CoPaTe2 [No. 160] | r²SCAN+rVV10 | exfoliation energy 19.6 meV/Å^2 | E_exf per atom 80 meV atom⁻¹ | interlayer binding energy for an energetically more favourable stacking 20.4 meV/Å^2
W2MoSe2S4 [No. 187], fluorine at the selenium position | r²SCAN+rVV10 with HSE06 band edges | zero-phonon line (ZPL) for hole capture at q = 0 1.05 eV | Franck–Condon shift for hole capture at charge 0 0.33 eV | mean energy of the phonons coupled to hole capture by a centre of charge 0 25 meV | lower limit on the Huang–Rhys factor for hole capture by a center of charge 0 13.3 | classical hole capture barrier (q = 0) 0.38 eV | emission peak energy for radiative hole capture in charge state 0 0.71 eV
MnMo2F12 [P-1], (001) surface, ending in F over F and F | r²SCAN+U+rVV10 | surface energy per unit area 0.14 J/m^2
C12H12F4O8Zn [P-1], (01-1) surface, ending in half a plane of H over H | r²SCAN+rVV10 | scalar surface stress ½ Tr f (positive if tensile) 0.0 N/m